Computed values

| formula | space group | case | method | result | experimental value |
|---|---|---|---|---|---|
| beta-diindium triselenide | R-3m, #166 | - | r²SCAN+rVV10 with independent particles and r²SCAN+rVV10's gap | electronic permittivity by independent particles 11.09; spread of the onset of absorption between polarisations 0.22 eV | In2Se3 (phase not stated): electronic permittivity = 9.53 |
| tetragonal AlCdInTe4 | I-4, #82 | - | r²SCAN+rVV10 with independent particles and r²SCAN+rVV10's gap | electronic permittivity by independent particles 8.46; spread of the onset of absorption between polarisations 0.03 eV | - |
| rhombohedral lithium magnesium nitride | R-3m, #166 | gap: HSE06, wavelength: 589, thickness: 500 | r²SCAN with independent particles and HSE06's gap | electronic permittivity by independent particles 4.46 | - |
| orthorhombic Cs2N12Sr | Cmcm, #63 | - | r²SCAN with independent particles and HSE06's gap | electronic permittivity by independent particles 3.20; Abbe number 26.8; absorption coefficient at 589 nm 0.00 per μm | - |
| orthorhombic BrInSSn | Pmn2_1, #31 | - | r²SCAN with independent particles and optB86b-vdW's gap | electronic permittivity by independent particles 11.03; spread of the onset of absorption between polarisations 0.26 eV | - |
| tetragonal I5KSn2 | I4/mcm, #140 | - | r²SCAN+rVV10 with independent particles and HSE06's gap | electronic permittivity by independent particles 6.34; spread of the onset of absorption between polarisations 0.40 eV; limiting solar efficiency of a film 500 nm thick 11.9 %; absorption coefficient at 589 nm 0.01 per μm | - |
| Ag2ZnSnS4 | I-4 | - | r²SCAN with independent particles and r²SCAN's gap | electronic permittivity by independent particles 7.16; spread of the onset of absorption between polarisations 0.20 eV | - |
| triclinic F5InSn2 | P-1, #2 | - | r²SCAN with independent particles and HSE06's gap | electronic permittivity by independent particles 3.57; Abbe number 12.6; spread of the onset of absorption between polarisations 0.26 eV; absorption coefficient at 589 nm 0.00 per μm | - |
| rhombohedral ordered In0.5Al0.5As | R3m, #160 | - | r²SCAN+rVV10 with independent particles and r²SCAN+rVV10's gap | electronic permittivity by independent particles 10.06; spread of the onset of absorption between polarisations 0.27 eV | - |
| hexagonal NaS7SiY3 | P6_3, #173 | - | r²SCAN with independent particles and HSE06's gap | electronic permittivity by independent particles 6.08; Abbe number 15.8; spread of the onset of absorption between polarisations 0.07 eV; limiting solar efficiency of a film 500 nm thick 1.1 %; absorption coefficient at 589 nm 0.00 per μm | - |
| Ca3Ti2ON4 | Immm | - | r²SCAN+rVV10 with independent particles and HSE06's gap | electronic permittivity by independent particles 6.02; spread of the onset of absorption between polarisations 1.63 eV; limiting solar efficiency of a film 500 nm thick 23.3 %; absorption coefficient at 589 nm 7.02 per μm | - |
| monoclinic zinc molybdate | P2/c, #13 | - | r²SCAN with independent particles and HSE06's gap | electronic permittivity by independent particles 5.64; Abbe number 16.9; spread of the onset of absorption between polarisations 0.28 eV; absorption coefficient at 589 nm 0.00 per μm | - |